Simulation summary

crystal; space group; theory; G-modulus [GPa]; Young's modulus E [GPa]; negative ratio of transverse to axial strain; theoretical density [g/cc]; inverse volume compressibility [GPa]; universal elastic anisotropy index
Ga2CoFe; P4/mmm; r2SCAN meta-GGA; 76.7; 196; 0.28; 8.63; 147; 0.37
C11H14ClN3O2S; P-1; r2SCAN+rVV10; 5.8; 15.1; 0.31; 1.55; 12.2; 3.9
Ga2MnTeS3; P1; r2SCAN meta-GGA; 21.9; 55.8; 0.28; 4.07; 40.7; 1.4
B2 ZnZr; -; r2SCAN meta-GGA; 53.1; 138; 0.30; 7.09; 115; 1.2
CaLaFeMoO6; Pc; r2SCAN+U; 76.4; 201; 0.31; 5.82; 179; 0.14
BiScO3; R-3; r2SCAN meta-GGA; 47.6; 126; 0.32; 7.28; 110; 0.62
Sr2LaTaO6; P21/c; r2SCAN meta-GGA; 59.3; 155; 0.31; 6.52; 134; 0.32
ZnAuSrBa; Amm2; r2SCAN meta-GGA; 10.6; 28.3; 0.34; 6.21; 28.0; 0.28
C16H8Cl2Cu2N4O2; P-1; r2SCAN+rVV10; 8.0; 21.4; 0.34; 2.32; 20.2; 5.0
Sr2AlGe; Amm2; r2SCAN meta-GGA; 28.7; 68.5; 0.19; 3.69; 36.9; 0.17
C8H8CdN4S2; C2/c; r2SCAN+rVV10; 6.7; 17.9; 0.34; 2.06; 16.2; 1.9
Mo3VGaS8; R3m; r2SCAN meta-GGA; 50.4; 128; 0.27; 4.74; 92.9; 0.10
PbPdSiP4O14; P21/m; r2SCAN meta-GGA; 47.8; 116; 0.21; 4.56; 61.2; 1.1
GaAuTi6; Pm-3; r2SCAN meta-GGA; 74.4; 188; 0.26; 7.04; 131; 0.06
Al3Hf2Si2; C2/m; r2SCAN meta-GGA; 65.6; 169; 0.29; 7.18; 130; 0.66
AlGaCu2Sc4; R-3m; r2SCAN meta-GGA; 44.4; 114; 0.29; 4.61; 88.9; 0.62
Mn3GeS7; P1; r2SCAN+rVV10; 18.0; 45.1; 0.25; 3.38; 22.9; 6.3
Y2Zn2Ga; C2/m; r2SCAN meta-GGA; 40.5; 102; 0.26; 5.89; 72.0; 0.53
NiCeGe2; Cmcm; r2SCAN meta-GGA; 56.3; 141; 0.26; 7.65; 96.0; 0.13
NiBiLa2O6; P21/c; r2SCAN+U; 51.4; 138; 0.34; 7.63; 141; 0.20
Tb2GeB2O8; Pbcn; r2SCAN meta-GGA; 81.4; 207; 0.27; 6.59; 146; 0.23
Hf2ZrTaN4; P2/m; r2SCAN meta-GGA; 160; 406; 0.27; 12.4; 291; 0.79
TiBa4P4; P42/nmc; r2SCAN+rVV10; 18.8; 49.5; 0.31; 4.19; 44.2; 0.59
CrHf3Se6; R-3; r2SCAN meta-GGA; 35.2; 84.9; 0.21; 7.62; 46.1; 0.56